An In atom (neighbours O at 2.11, 2.11, 2.22, 2.23 and 2.26 Å; nearest metal Ga at 2.95 Å; 2.41 Å from the defect) at an O vacancy (charge +1; the missing O was bonded to 2 In and 1 Ga; nearest metals Ga at 1.8 Å, In at 2.4 Å, In at 3.0 Å, Zn at 3.1 Å and In at 3.4 Å) in low-density a-InGaZnO4 (ρ = 5.53 g/cm³) was studied in HSE06 on r2SCAN geometries (remark: a learned potential made the glass; it may ionize in a larger cell; this form is never the stable one in HSE06), where its s contribution to the local spin moment in the PAW sphere equals 0.008 electrons, its p-orbital spin population in the atom's PAW sphere equals 0.003 electrons and its on-site d spin population (PAW sphere) equals 0.002 electrons.